Simulation summary

purple plague (Fm-3m, cubic), W in solid solution, chemical-potential range limited by precipitation of the pure elements or by vacancies forming spontaneously, without other compounds as competing phases; RPBE on r2SCAN geometries (remark: the same calculation in r2SCAN missed its lab check); equilibrium activation energy for diffusion by the Al vacancy mechanism, relative to its most stable site (Au-rich limit): 2.04 eV; equilibrium activation energy Q for diffusion via Al vacancies in the Al-rich limit, measured from its lowest-energy site: 3.94 eV
titanium trialuminide (I4/mmm, tetragonal), Bi in solid solution, chemical-potential range limited by precipitation of the pure elements or by vacancies forming spontaneously, without other compounds as competing phases; DFT (r2SCAN) (remark: this method missed its lab check; this route is in doubt); equilibrium activation energy for diffusion by the Al vacancy mechanism, relative to its most stable site (Ti-rich limit): 2.58 eV; equilibrium activation energy Q for diffusion via Al vacancies in the Al-rich limit, measured from its lowest-energy site: 3.16 eV